AlMo3Pt12 (P4/mmm, tetragonal); r2SCAN; average DOS within approximately ±0.4 eV of the Fermi level: 0.723 states/eV per atom; spin polarization around the Fermi energy: 44.67 %; highest spin magnetic moment among all atomic sites: 1.817 μB
elemental phosphorus (Cmme, orthorhombic); rev-vdW-DF2; average DOS within approximately ±0.4 eV of the Fermi level: 0.467 states/eV per atom
GaIn3Mg12Zn2 (P-6, hexagonal), (10-10) in-plane biaxial strain of +3%; r2SCAN; average DOS within approximately ±0.4 eV of the Fermi level: 0.370 states/eV per atom; E_strained − E_unstrained: 9.292 meV atom⁻¹; average in-plane normal stress (+ tensile, − compressive): 2.190 GPa
WCrSi4C6 (P3m1), +2.4% biaxial strain in the (0001) plane, other dimensions held; HSE06; average DOS within approximately ±0.4 eV of the Fermi level: 0.130 states/eV per atom; spin polarization around the Fermi energy: 18.94 %; highest spin magnetic moment among all atomic sites: 2.430 μB
O5Os2P (I41/amd, tetragonal); rSCAN; average DOS within approximately ±0.4 eV of the Fermi level: 0.091 states/eV per atom
HfO8TaW2 (C2/m, monoclinic), constrained to the HfTaTi2O8 lattice; MGGAC (remark: doubtful: the cells may be in different spin or electronic states, so their differences needn't come from the stated change); average DOS within approximately ±0.4 eV of the Fermi level: 0.678 states/eV per atom
La6GeTe3S2 (C2/m), +2.4% uniaxial strain along [010]; EV93; average DOS within approximately ±0.4 eV of the Fermi level: 0.521 states/eV per atom
S5Se2TeZr4 (P3m1, trigonal); rev-vdW-DF2; average DOS within approximately ±0.4 eV of the Fermi level: 0.484 states/eV per atom
GeLiPdSc (P-43m, cubic); PBEsol; average DOS within approximately ±0.4 eV of the Fermi level: 0.448 states/eV per atom; energy relative to the F-43m ordering: 251.4 meV atom⁻¹
MoO8V2 (C2/m, monoclinic), at 2 GPa; PBEsol; average DOS within approximately ±0.4 eV of the Fermi level: 0.159 states/eV per atom
MnPt7 (I4/mmm, tetragonal), uniaxial strain ∥ [001]: +2.25%, transverse dimensions constant; SOGGA11; average DOS within approximately ±0.4 eV of the Fermi level: 1.141 states/eV per atom; highest spin magnetic moment among all atomic sites: 3.890 μB
CoCuRuTi3 (I4/mmm, tetragonal), (001) in-plane biaxial strain of -1.5%; PBEsol; average DOS within approximately ±0.4 eV of the Fermi level: 0.943 states/eV per atom; spin polarization around the Fermi energy: 7.94 %; highest spin magnetic moment among all atomic sites: 0.435 μB; E_strained − E_unstrained: 4.297 meV atom⁻¹; average in-plane normal stress (+ tensile, − compressive): -3.300 GPa
Zr3GeP (P-1); r2SCAN+rVV10; average DOS within approximately ±0.4 eV of the Fermi level: 0.521 states/eV per atom; energy relative to the Cmcm ordering: 107.1 meV atom⁻¹
HfMoS8Sn2 (C2/m, monoclinic), +1.6% biaxial (001) strain at constant perpendicular cell length; PBEsol; average DOS within approximately ±0.4 eV of the Fermi level: 0.461 states/eV per atom; E_strained − E_unstrained: 2.983 meV atom⁻¹; average in-plane normal stress (+ tensile, − compressive): 1.396 GPa
Y5HfN6 (C2/m), at 5 GPa; HSE12s; average DOS within approximately ±0.4 eV of the Fermi level: 0.107 states/eV per atom
HfO4Ta (P4/nmm, tetragonal); r2SCAN (remark: doubtful: the average over energy may be far from the value at the Fermi level itself, and can even change the other way); average DOS within approximately ±0.4 eV of the Fermi level: 0.658 states/eV per atom
Mo6Nb3TaW2 (Immm, orthorhombic); LAK; average DOS within approximately ±0.4 eV of the Fermi level: 0.487 states/eV per atom
CaCr2O5 (P21/m, monoclinic); PBEsol (remark: not the ground state); average DOS within approximately ±0.4 eV of the Fermi level: 0.470 states/eV per atom; spin polarization around the Fermi energy: 0.34 %; highest spin magnetic moment among all atomic sites: 1.518 μB
Co6NbTi5 (Immm, orthorhombic); r2SCAN+rVV10; average DOS within approximately ±0.4 eV of the Fermi level: 0.808 states/eV per atom
TaNi3 (P21/m); r2SCAN; average DOS within approximately ±0.4 eV of the Fermi level: 0.480 states/eV per atom
SrCaAu2F8 (I422); PBEsol (remark: doubtful: a missing or small moment may come from starting with too little spin, or none); average DOS within approximately ±0.4 eV of the Fermi level: 0.434 states/eV per atom
Ca2Cu9Sr (R-3m, rhombohedral), (0001) in-plane biaxial strain of -3%; r2SCAN; average DOS within approximately ±0.4 eV of the Fermi level: 0.422 states/eV per atom; E_strained − E_unstrained: 11.53 meV atom⁻¹; average in-plane normal stress (+ tensile, − compressive): -3.545 GPa
Cu2PbSeS2 (Cc); PBEsol; average DOS within approximately ±0.4 eV of the Fermi level: 0.570 states/eV per atom; G_VRH: 18.15 GPa; Hill Young's modulus E_H: 49.95 GPa; Poisson's ratio (Voigt–Reuss–Hill average): 0.376; longitudinal acoustic velocity (polycrystalline average): 3.863 km s⁻¹; v_t (polycrystal): 1.724 km s⁻¹
ordered Cu2Al0.5Ga0.5 (Pmc21, orthorhombic), constrained to the Au4AlGa lattice; r2SCAN; average DOS within approximately ±0.4 eV of the Fermi level: 0.301 states/eV per atom